Computed values

r2SCAN linear response, Monte Carlo run on CoO [Fm-3m] finished: Néel temperature by linear response = 338 K [experimental value: CoO (rocksalt, Fm-3m): Néel temperature 291 K (bulk, approximate)]
r2SCAN linear response, Monte Carlo run on La2Cu2O5 [Pbam] finished: Néel temperature by linear response = 237 K [experimental value: La2Cu2O5 (phase not stated): Néel temperature 137 K]